First-principles data

| Crystal | Space group | Case | Method | Remark | Result |
|---|---|---|---|---|---|
| BiCuSr | #187 | - | MN12-SX | - | D(E) averaged from about 0.4 eV below to about 0.4 eV above EF 0.133 states/eV per atom |
| Al₃Ga₂Ba₃ | #194 | Li substitutional on Ga, site fraction 1/8 | PBEsol | - | D(E) averaged from about 0.4 eV below to about 0.4 eV above EF 0.507 states/eV per atom |
| ZnAuGe | #216 | Cd substitutional on Au, site fraction 1/8 | HSE06 | - | D(E) averaged from about 0.4 eV below to about 0.4 eV above EF 0.246 states/eV per atom |
| Al₄IrCaSi₂ | #123 | - | r2SCAN+SOC | - | D(E) averaged from about 0.4 eV below to about 0.4 eV above EF 0.198 states/eV per atom |
| ZnNi₆Fe | #123 | neutral missing Ni atom (next to 4 Fe and 8 Ni), cell size N_atoms = 32 | PBEsol | - | D(E) averaged from about 0.4 eV below to about 0.4 eV above EF 0.954 states/eV per atom; electron spin polarization in an energy window around EF -36.03 %; total spin magnetic moment of the cell 21.58 Bohr magnetons; largest local spin magnetic moment μ_spin 2.778 Bohr magnetons |
| A15 V3Pd | Pm-3n | Hf substituting for V, 1 in 24 | HSE06 | - | D(E) averaged from about 0.4 eV below to about 0.4 eV above EF 0.826 states/eV per atom |
| AlIn₂Hf₉ | #123 | neutral missing In atom, cell size N_atoms = 24 | r2SCAN+SOC | - | D(E) averaged from about 0.4 eV below to about 0.4 eV above EF 0.874 states/eV per atom |
| Ta2Sn2S7Se | P3m1 | neutral S-on-Sn antisite (site 2 of 2), 48-atom cell | rVV10 | - | D(E) averaged from about 0.4 eV below to about 0.4 eV above EF 0.341 states/eV per atom |
| In₃AgTi₄ | #69 | Al substitutional on In (next to 4 Ag and 8 Ti), site fraction 1/12 | HISS | - | D(E) averaged from about 0.4 eV below to about 0.4 eV above EF 0.621 states/eV per atom |
| Al₆CuNi₃Pt₂ | #8 | - | PBEsol | - | D(E) averaged from about 0.4 eV below to about 0.4 eV above EF 0.311 states/eV per atom |
| Cu₂Sb₂S₅ | - | Cd substitutional on Sb in a sheet, site fraction 1/8 | LDA | doubtful: the cells may differ in a second way, such as a distortion that only some of them made, so their differences needn't come from the stated change | D(E) averaged from about 0.4 eV below to about 0.4 eV above EF 0.546 states/eV per atom |
| CoNb | #194 | neutral missing Nb atom (16-fold site), cell size N_atoms = 36 | r2SCAN+SOC | - | D(E) averaged from about 0.4 eV below to about 0.4 eV above EF 1.116 states/eV per atom |
| Al₃Ni₃PtCo | #99 | neutral missing Al atom (site 1 of 3), cell size N_atoms = 32 | HSE06 | - | D(E) averaged from about 0.4 eV below to about 0.4 eV above EF 0.389 states/eV per atom |
| CdSnSrSb₂ | #36 | - | r2SCAN | - | D(E) averaged from about 0.4 eV below to about 0.4 eV above EF 0.130 states/eV per atom |
| D019 MoCo3 | P63/mmc | - | LDA | - | D(E) averaged from about 0.4 eV below to about 0.4 eV above EF 1.026 states/eV per atom; largest local spin magnetic moment μ_spin 0.002 Bohr magnetons |
| WC-type niobium mononitride | - | Mo substitutional on Nb, doped with 12.5% molybdenum | SOGGA | - | D(E) averaged from about 0.4 eV below to about 0.4 eV above EF 0.165 states/eV per atom |
| Co₂FeS₄ | #141 | Cu substitutional on Fe, site fraction 1/4 | HSE06 | doubtful: the cells may be in different spin or electronic states, so their differences needn't come from the stated change | D(E) averaged from about 0.4 eV below to about 0.4 eV above EF 0.296 states/eV per atom |
| SnGa₄Pd₃La₂ | #115 | neutral antisite La on the Ga sublattice (site 3 of 3), cell size N_atoms = 30 | PBEsol | - | D(E) averaged from about 0.4 eV below to about 0.4 eV above EF 0.521 states/eV per atom |
| ReMo₄S₅Se₅ | #1 | - | LDA | - | D(E) averaged from about 0.4 eV below to about 0.4 eV above EF 0.435 states/eV per atom; largest local spin magnetic moment μ_spin 0.001 Bohr magnetons |
| Ga₂La₅ | #72 | - | PBEsol | - | D(E) averaged from about 0.4 eV below to about 0.4 eV above EF 1.164 states/eV per atom |
| γ-titanium aluminide | #123 | Fe substitutional on Al, doped with 6.25% iron | r2SCAN | doubtful: the cells may be in different spin or electronic states, so their differences needn't come from the stated change | D(E) averaged from about 0.4 eV below to about 0.4 eV above EF 0.796 states/eV per atom |
| Sn₂Ir₂Ba | #67 | Ni substitutional on Ir (4-fold site), site fraction 1/12 | SG4 | - | D(E) averaged from about 0.4 eV below to about 0.4 eV above EF 0.634 states/eV per atom |
| L12 Pt₃Fe | #221 | Sc substitutional on Pt, site fraction 1/24 | HSE06 | not the ground state | D(E) averaged from about 0.4 eV below to about 0.4 eV above EF 0.395 states/eV per atom; electron spin polarization in an energy window around EF -22.12 %; largest local spin magnetic moment μ_spin 3.832 Bohr magnetons |
| ordered In₀.₆₂₅Ga₀.₃₇₅ | #69 | - | PBEsol | - | D(E) averaged from about 0.4 eV below to about 0.4 eV above EF 0.433 states/eV per atom; Hill-averaged shear modulus GH 8.34 GPa; VRH-averaged elastic modulus E 23.68 GPa; highest zone-center phonon frequency of the computed cell 148.5 1/cm; Poisson's ratio from the Hill-averaged bulk and shear moduli 0.420; polycrystalline longitudinal elastic wave velocity vl 2.908 km s⁻¹ |